CuTe2Br (P21/c); r2SCAN+rVV10; magnitude of the Br quadrupole coupling constant 85.3 MHz; highest zero-field quadrupole resonance frequency of the Br nuclei 49.2 MHz
YbRu2Ge2 (I4/mmm); r2SCAN; magnitude of the Ge quadrupole coupling constant 34.4 MHz; highest zero-field quadrupole resonance frequency of the Ge nuclei 5.73 MHz